crystal & system & theory & remark & result \\
\hline
Al₂O₃(0001) (α phase, clean surface) & Si atom (bonded to 3 H and N, and to O of the surface) of intact adsorbed trisilylamine, coverage 0.73 × 10¹⁴ cm⁻² & HSE06 ΔSCF on r2SCAN+rVV10 geometries & not checked against measurements; at best metastable, as a reacted form is lower & core-level Si 2p3/2 binding-energy shift (relative to Si bonded to 3 H and N in gaseous SiH3(NSi2H6)) -0.09 eV \\
Ru(0001), with a quarter layer of O in hcp hollows (2×2) & Si atom (bonded to H and 3 C) of intact adsorbed SiHMe3, coverage 0.99 per nm² & PBEsol ΔSCF on r2SCAN+rVV10 geometries & not checked against measurements; at best metastable, as a reacted form is lower & core-level Si 2p3/2 binding-energy shift (relative to Si bonded to H and 3 C in gaseous SiHMe3, after adding the adsorbate-free surface's work function) -0.41 eV \\
Ir(111) slab with a p(2×2) array of O adatoms in threefold fcc positions (¼ monolayer) & Si atom (in C6H15O3Si; bonded to 3 O, and to O of the surface) of reacted Si(OEt)4 (split into C6H15O3Si (on Ir and O) and C2H5O (on Ir)), coverage 0.98 × 10¹⁴ cm⁻² & RPBE ΔSCF on r2SCAN+rVV10 geometries & not checked against measurements; other products may be lower & core-level Si 2p3/2 binding-energy shift (relative to Si bonded to 4 O in gaseous Si(OEt)4, after adding the adsorbate-free surface's work function) -0.56 eV \\
pristine surface of amorphous InGaZnO₄ & Si atom (in C6H18N3Si; bonded to 3 N, and to O of the surface) of reacted SiH(NMe2)3 (split into C6H18N3Si (on O and Zn) and H (on Ga)), coverage 0.86 × 10¹⁴ cm⁻² & PBEsol ΔSCF on r2SCAN+rVV10 geometries & not checked against measurements; one small patch, and a learned potential made the glass; other products may be lower & core-level Si 2p3/2 binding-energy shift (relative to Si bonded to H and 3 N in gaseous SiH(NMe2)3) 1.22 eV \\
a-SiO₂ (4.1 OH/nm²) & Si atom (in C4H11OSi; bonded to O and 2 C, and to O of the surface) of the adsorbed product of the step O-H* + SiMe3(OEt) → O-SiMe2(OEt)* + CH4, coverage 0.69 × 10¹⁴ cm⁻² & r2SCAN ΔSCF on r2SCAN+rVV10 geometries & not checked against measurements; one small patch, and a learned potential made the glass; the surface is metastable, as it has a lower form; the product may have lower forms & core-level Si 2p3/2 binding-energy shift (relative to Si bonded to O and 3 C in gaseous SiMe3(OEt)) 1.03 eV; initial-state part of the Si 2p3/2 shift (relative to Si bonded to O and 3 C in gaseous SiMe3(OEt)) 1.49 eV; final-state (screening) part of the Si 2p3/2 shift (relative to Si bonded to O and 3 C in gaseous SiMe3(OEt)) -0.46 eV \\
O-covered Mo(110) (0.50 ML, threefold sites, 2×1) & Si atom (in ClH2Si; bonded to 2 H and Cl, and to O of the surface) of reacted SiH2Cl2 (split into ClH2Si (on O) and Cl (on Mo)), coverage 0.89 × 10¹⁴ cm⁻² & PBEsol ΔSCF on r2SCAN+rVV10 geometries & not checked against measurements; other products may be lower & core-level Si 2p3/2 binding-energy shift (relative to Si bonded to 2 H and 2 Cl in gaseous SiH2Cl2, after adding the adsorbate-free surface's work function) -1.56 eV \\
bare AlN(10-10) & Si atom (bonded to 4 F) of intact adsorbed SiF4, coverage 1.08 per nm² & HSE06 ΔSCF on r2SCAN+rVV10 geometries & not checked against measurements; at best metastable, as a reacted form is lower; less sure, as electrons probably drifted into a level that the hole pulls down & core-level Si 2p3/2 binding-energy shift (relative to Si bonded to 4 F in gaseous SiF4) -0.12 eV \\
bare Si(100), with buckled dimers (p(2×2)) & Si atom (bonded to 3 Cl and Si, and to Si of the surface) of intact adsorbed Si2Cl6, coverage 0.85 per nm² & PBEsol ΔSCF on r2SCAN+rVV10 geometries & not checked against measurements; at best metastable, as a reacted form is lower & core-level Si 2p3/2 binding-energy shift (relative to Si bonded to 3 Cl and Si in gaseous Si2Cl6) -2.41 eV \\